{"compound": "alpha-quartz SiO2", "system": "C dopant on a Si site next to a Ge dopant on a Si site (CSi–GeSi), charge 0, C1 symmetry", "method": "DFT (r2SCAN)", "average C–O bond length over 4 bonds to the defect C [angstrom]": 1.392, "total spin moment m_spin [μB]": 0}